CaPd2P2 (space group I4/mmm), neutral Pd vacancy, 25-atom cell; DFT (PBEsol); electronic density of states near the Fermi level (within about 0.4 eV) 0.373 states/eV per atom